First-principles data

crystal & space group & method & volume-normalized absorption cross section of a small nanosphere in water (400–700 nm) [μm²/μm³] & volume-normalized absorption cross section of a small nanosphere in water (700–1350 nm) [μm²/μm³] \\
\hline
La2Pd5Ga4 & Fmmm & r2SCAN & 23 & 5.7 \\
CaNi$_{2}$P$_{2}$ & I4/mmm & r2SCAN & 17 & 10 \\